compound; space group; system; method; remark; result; experiment
La2STeH2; P-3m1; +2% uniaxial strain along [1-100]; MVS; -; mean electron effective mass 0.40 electron masses; -
Be₃Zn₃SeTe₅; P3m1, #156; -; LDA; doubtful: it includes the strain energy of another functional's geometry; formation energy -0.40 eV per atom; -
Rh₂RuAl₄; R3m, #160; -1% (0001) biaxial strain; r2SCAN; -; "energy relative to the unstrained cell 3.080 meV/atom; mean in-plane stress, positive in tension -3.489 GPa"; -
NbCr₂Se₅S; Cm, #8; -; HSE06; -; computed band gap 0.00 eV; -
MgGeO₃; P4mm, #99; -; r2SCAN; doubtful: it includes the strain energy of another functional's geometry; formation energy -2.04 eV per atom; MgGeO3 (phase not stated): formation enthalpy -1208.3 kJ/mol (298 K)
Cs₂PtF₆; P3̄m1, #164; -; rev-vdW-DF2; -; formation energy -2.25 eV per atom; -
AlTa2W5; Pm; -; MACE-MPA-0 (machine-learned potential); without LO-TO splitting; highest zone-center phonon frequency 268 cm⁻¹; -
SrCuZnGe₂; I4̄m2, #119; -; r2SCAN; -; "lattice constant a 4.261 Å; lattice constant c 10.56 Å; density 6.269 g/cm³; mean distance to the nearest neighbour 2.678 Å"; -
Ag₂SiTe₃; Cc, #9; -; PBEsol; -; formation energy -0.02 eV per atom; -
CdHg3Zn4Se8; P3m1; -; PBEsol; -; "elastic constant C44 17.07 GPa; Poisson's ratio (Hill average) 0.347; longitudinal speed of sound in a polycrystal 3.531 km/s; transverse speed of sound in a polycrystal 1.710 km/s; elastic Debye temperature 194.6 K"; -
NiTa₂Se₆; C2/m, #12; external pressure of 2 GPa; r2SCAN+rVV10; -; density of states within about 0.2 eV of the Fermi level 0.163 states/eV per atom; -
Ba₂PdNiSb₂; P6̄m2, #187; -; WC; -; "density of states within about 0.2 eV of the Fermi level 0.843 states/eV per atom; spin polarisation near the Fermi level -17.28 %; largest spin moment on one atom 0.273 μB"; -
NaS₈; Cm, #8; external pressure of 1.5 GPa; r2SCAN; -; volume 23.1 Å³ per atom; -
HfNbCS; P-6m2; -; r2SCAN; -; "lattice constant a 3.353 Å; lattice constant c 11.70 Å; density 9.196 g/cm³; mean distance to the nearest neighbour 2.343 Å"; -
NbWMo; C2/m, #12; external pressure of 16 GPa; r2SCAN; -; "lattice constant a 9.424 Å; lattice constant b 4.442 Å; lattice constant c 5.457 Å; density 13.27 g/cm³; mean distance to the nearest neighbour 2.708 Å; shortest distance from Mo to its first shell of neighbours 2.701 Å"; -
InGaTe₃; R3m, #160; -; r2SCAN+D3(BJ); -; volume 28.5 Å³ per atom; -